Task: estimate the RPBE at r²SCAN's lattice result for a C–N defect pair (CSi–NC) in 4H-silicon carbide (No. 186) (4H, q = -1, Cs symmetry).
Answer: ⟨d(C–C)⟩ over 3 C neighbors of the defect C 1.592 Å and average N–Si bond length over 3 bonds to the defect N 1.777 Å

Q: What does rev-vdW-DF2 give for atomic I adsorbed on Si-terminated MnP-type RhSi(011) (axes b < a < c) precovered with 12.6 Si per nm² (simulation cell of 1.58 nm² in the surface plane) (remark: the search may have missed a lower arrangement of the layer)?
A: The net Bader charge of the adsorbate is -0.45 e, the change in work function due to adsorption is 0.09 eV and the highest harmonic wavenumber of the adsorbate is 129 cm^-1.

Task: estimate the HSE06//r²SCAN+rVV10 result for the reaction O(surface) + 2 HF(g) → 2 F(surface) + H2O(g) on fluorinated anatase TiO2(001) (4.7 nm⁻² terminal F) after O→F exchange of 4.7 O nm⁻², 2 F per O (lateral cell area of 1.28 nm²) (remark: not checked against measurements; a rebuilt layer, which a real surface needn't reach).
Answer: mean ΔE_rxn from zero up to this coverage -1.16 eV and incremental reaction energy, averaged from 3.1 per nm² up to this coverage -1.21 eV

Task: estimate the r²SCAN on HSE06 geometries result for Hf on Al's site next to Ti on Al's site in wurtzite AlN (P63mc) (charge 0, spin 1, about C1 symmetry, nucleus: Hf with 4 N at 2.02 to 2.09 Å, part of the defect, 2.91 Å from the atom with the most spin).
Answer: integrated spin magnetization in the atom's Voronoi volume 0.277 electrons

Q: What does HISS + transition-state theory with a kT/h prefactor give for V_O near the a-Al2O3/a-SiO2 interface (0.5 Å into the amorphous SiO2 from interface 1, total charge +2, reaction: H in the O vacancy + H on a nearby anion → the vacancy + H2) (remark: one path at one site in one model; an end point may not be fully relaxed; not checked against measurements)?
A: The log₁₀ of the forward reaction rate (s⁻¹) including zero-point energy at 125 °C is -4.8 and the log₁₀ of the forward reaction rate (s⁻¹) including zero-point energy at 400 °C is 2.7.

Task: estimate the HSE06 result for an O vacancy with added N near the interface of HfO2/SiO2 on Si0.75Ge0.25(001) strained to Si (within the amorphous SiO2 network, 0.1 Å beyond interface 1, where the upper (001) surface of Si0.75Ge0.25 joins it) (remark: one site in one model).
Answer: net spin magnetic moment in charge state -1 0.00 μB, nearest-neighbour distance of the N atom (N–Si), q = -1 1.620 Å and intrinsic atomic orbital charge, N atom, q = -1 -1.16 e

Q: What does r²SCAN+rVV10 on rev-vdW-DF2 geometries give for an ordered monolayer of the amine C8H19N (R-NH2 → RNH2*, R = octyl) on bare RuAl(110) (3.19 molecules per nm², 2 per cell) (remark: this kind of calculation missed its lab check; r2SCAN+rVV10's magnetism here may be an artefact; such changes were mostly too negative)?
A: The ΔWF upon coating is -2.38 eV.

Q: What does RPBE//rev-vdW-DF2 give for SiHI2 adsorbed on Si-terminated tetragonal WSi2(112) precovered with 6.4 Br per nm² (1.24 nm² cell) (remark: the same calculation in rev-vdW-DF2 missed its lab check on clean surfaces; the surface itself rearranges; the layer rearranges into a higher form than its reference, and a lower one may exist; the layer has a lower arrangement that the search missed)?
A: The ΔE_f (vs. HI(g), SiH4(g), H2(g)) is 0.14 eV.

Q: What does PBE0-D3(BJ)//ωB97X-D3(BJ) give for the gas-phase transfer of the ethyl ligand from CpRu(CO)2Et to SiH(CH3)3, yielding CpRu(CO)2H and Si(CH2CH3)(CH3)3 (remark: not checked against measurements)?
A: The molar reaction enthalpy Δ_rH at T = 298 K is -68.6 kJ/mol.

Q: What does ωB97X-D3(BJ) give for gaseous La(OAc)3⁻ (doublet, anion of: tris(acetato)lanthanum) (remark: the ion is at best metastable)?
A: The distance from the La centre to the nearest ligand O atom is 2.503 Å, the longest center-to-ligand La–O distance is 2.546 Å, the smallest oxygen–lanthanum–oxygen angle is 52 deg and the largest O–La–O bond angle is 161 deg.

Q: What does r2SCAN give for an O atom (bonded to 1 In, 1 Ga and 2 Zn; 3.49 Å from the defect) at interstitial H (charge -1; as H on metal; nearest metals Zn at 1.6 Å, Zn at 1.7 Å, Zn at 2.8 Å, Zn at 2.8 Å and Ga at 3.0 Å) in amorphous In-Ga-Zn oxide (In:Ga:Zn = 2:1:3) (remark: such values missed their lab check; a learned potential made the glass; usually not the lowest form at this charge)?
A: The ¹⁷O C_Q is 3.40 MHz and the asymmetry parameter η of the electric field gradient tensor is 0.56.

Task: estimate the HSE06 result for Zn,Mo-codoped polar orthorhombic ZrO2 (Pca2₁) with 6.25% Zn and 6.25% Mo on the cation sites (zero stress, single Zr28Zn2Mo2O64 SQS, single domain, axis 1 ∥ long axis, axis 3 ∥ P (fluorite reference)) (remark: not checked against measurements).
Answer: elastic stiffness C11 230 GPa, elastic stiffness C22 347 GPa, elastic stiffness C33 358 GPa, elastic stiffness C23 113 GPa, elastic stiffness C13 57 GPa and elastic stiffness C12 82 GPa